Compound; Symmetry; System; Functional; Remark; Calculated band gap [eV]
SiGeO4; P21/c; -; HSEsol; -; 5.11
C3H12AlN; R3m; on the lattice of C3H12GaN; HSE06+D3(BJ); -; 6.61
MgHgZn2Te4; C2, monoclinic; -; r2SCAN; -; 1.30
Al5NAs2Sb2; Cm, monoclinic; external pressure of 0.5 GPa; PBEsol; -; 0.00
Ba2PtNiO6; R-3m; on the lattice of Sr2PtNiO6; r2SCAN; -; 0.00
CsRb2MnO4; I-42m, tetragonal; external pressure of 1.5 GPa; AM05; -; 1.14
Ta2CrFe; Pm-3m, cubic; -; v2-sregTM; -; 0.00
Ag2Cu3; I4/mmm; -; BEEF-vdW; -; 0.00
Pt3Pd2In; Fddd, orthorhombic; external pressure of 5 GPa; r2SCAN; -; 0.00
Cd2Be3Se5; I-4m2; -; HSE12s; -; 2.82
Ag2CdSnSTe3; Cc; -; r2SCAN; -; 0.18
CoPd6Al; P4/mmm; -; r2SCAN; not the ground state; 0.00